DFT results

* Cs2CeI5Br (Cm): r2SCAN enthalpy of mixing ΔH_mix from the P-3m1 end members Cs2CeBr6 and Cs2CeI6 2.846 meV/atom
* triclinic Cs2CeI3Br3 (No. 1): HSE06 (remark: doubtful: this method may have relaxed the cell to another structure than the given one) enthalpy of mixing ΔH_mix from the P-3m1 end members Cs2CeBr6 and Cs2CeI6 1.787 meV/atom